Computed values

Compound; Space group; Case; Functional; Remark; Result
trigonal CdS5SeZn5; P3m1; +1.6% biaxial strain parallel to (10-10); HSE06@PBE; -; calculated Eg (direct) 1.985 eV
SnSi5C6; Cm; -2.4% biaxial strain in the (001) plane; PBEsol; -; "hole effective mass mh* harmonically averaged over directions 0.748 m₀; energy difference ΔE with respect to the unstrained lattice 19.35 meV/atom; average of the two in-plane principal stresses (tension taken as positive) -11.73 GPa"
BiGe2S5Sb; -; two-dimensional crystal; BLYP; doubtful; electron affinity χ 4.61 eV
rhombohedral AuCuO2; R-3m; -; RPBE; -; "DOS near EF (about ±0.2 eV) 0.538 states/eV per atom; ⟨vF⟩ 2.974 10⁵ m/s"